Crystal; Symmetry; Case; Functional; Mean atomic volume [Å³/atom]
NaLaTi2Se6; Amm2; -; rSCAN; 25.4
L12 Pd3Pt; -; -; r2SCAN; 15.0
Mg2CdSe2S; Cmc2_1, no. 36; -; PBEsol; 25.5
Sr2HfSnO6; Fm-3m, no. 225; under 4.5 GPa pressure; SevenNet-l3i5 (machine-learned potential); 13.7